DFT results

CaHf<sub>2</sub>O<sub>6</sub>Sr in P4<sub>2</sub>mc, #105, fluorine dopant on an oxygen site / a hydrogen-like model (on r2SCAN+rVV10's band mass) (remark: a hydrogen-like estimate) / HSE06 energy separation between the deepest defect level and the nearest band edge: 0.01 eV / dopant donor level below the CBM (HSE06): 0.01 eV
spinel ZnGa2O4 in Fd-3m, F on O's site / a hydrogen-like model (on r2SCAN's band mass) (remark: a hydrogen-like estimate) / HSE06 energy separation between the deepest defect level and the nearest band edge: 0.03 eV / dopant donor level below the CBM (HSE06): 0.03 eV
Al<sub>5</sub>BiMg<sub>3</sub>Te<sub>9</sub> in Pm, #6, bromine dopant on a tellurium site / a hydrogen-like model (on r2SCAN+rVV10's band mass) (remark: a hydrogen-like estimate) / HSE06 energy separation between the deepest defect level and the nearest band edge: 0.03 eV / HSE06 bromine donor ionization energy: 0.03 eV
O<sub>10</sub>Sr<sub>4</sub>Zr<sub>3</sub> in Pbca, #61, fluorine dopant on an oxygen site / a hydrogen-like model (on r2SCAN's band mass) (remark: a hydrogen-like estimate) / HSE06 energy separation between the deepest defect level and the nearest band edge: 0.01 eV / dopant donor level below the CBM (HSE06): 0.01 eV
Sr3GeO in Pnma, La on Sr's site / a hydrogen-like model (on r2SCAN+rVV10's band mass) (remark: a hydrogen-like estimate) / HSE06 energy separation between the deepest defect level and the nearest band edge: 0.00 eV / HSE06 lanthanum donor ionization energy: 0.00 eV
CaHgMo2O8 in P2/c, interstitial H / a hydrogen-like model (on r2SCAN+rVV10's band mass) (remark: a hydrogen-like estimate) / HSE06 energy separation between the deepest defect level and the nearest band edge: 0.05 eV / H<sub>i</sub> donor depth below the CBM, calculated with the HSE06 hybrid functional: 0.05 eV
HoLiS<sub>2</sub> in R-3m, #166, chlorine dopant on a sulfur site / a hydrogen-like model (on r2SCAN's band mass) (remark: a hydrogen-like estimate; 4f levels left out) / HSE06 energy separation between the deepest defect level and the nearest band edge: 0.02 eV / dopant donor level below the CBM (HSE06): 0.02 eV
Mg4ZnO5 in Cmcm, Al on Mg's site / a hydrogen-like model (on r2SCAN's band mass) (remark: a hydrogen-like estimate) / HSE06 energy separation between the deepest defect level and the nearest band edge: 0.08 eV / HSE06 aluminum donor ionization energy: 0.08 eV
Cd<sub>2</sub>F<sub>6</sub>Hg in P-6, #174, hydrogen interstitial defect / a hydrogen-like model (on r2SCAN+rVV10's band mass) (remark: a hydrogen-like estimate) / HSE06 energy separation between the deepest defect level and the nearest band edge: 0.02 eV / H<sub>i</sub> donor depth below the CBM, calculated with the HSE06 hybrid functional: 0.02 eV
In<sub>3</sub>Mg<sub>4</sub>S<sub>16</sub>Sc<sub>5</sub> in P1, #1, fluorine dopant on a sulfur site / a hydrogen-like model (on r2SCAN+rVV10's band mass) (remark: a hydrogen-like estimate) / HSE06 energy separation between the deepest defect level and the nearest band edge: 0.03 eV / HSE06 fluorine donor ionization energy: 0.03 eV
Cd3BeS4 in I-42m, La on Cd's site / a hydrogen-like model (on r2SCAN's band mass) (remark: a hydrogen-like estimate) / HSE06 energy separation between the deepest defect level and the nearest band edge: 0.04 eV / HSE06 lanthanum donor ionization energy: 0.04 eV
Al<sub>7</sub>As<sub>9</sub>Ga<sub>2</sub> in P31m, #157, sulfur dopant on an arsenic site / a hydrogen-like model (on r2SCAN+rVV10's band mass) (remark: a hydrogen-like estimate) / HSE06 energy separation between the deepest defect level and the nearest band edge: 0.04 eV / HSE06 sulfur donor ionization energy: 0.04 eV
GeHfNa<sub>2</sub>O<sub>5</sub> in P2<sub>1</sub>/c, #14, fluorine dopant on an oxygen site / a hydrogen-like model (on r2SCAN+rVV10's band mass) (remark: a hydrogen-like estimate) / HSE06 energy separation between the deepest defect level and the nearest band edge: 0.04 eV / dopant donor level below the CBM (HSE06): 0.04 eV
β-NaFeO2-type GeN<sub>2</sub>Zn, indium dopant on a zinc site / a hydrogen-like model (on r2SCAN's band mass) (remark: a hydrogen-like estimate) / HSE06 energy separation between the deepest defect level and the nearest band edge: 0.03 eV / dopant donor level below the CBM (HSE06): 0.03 eV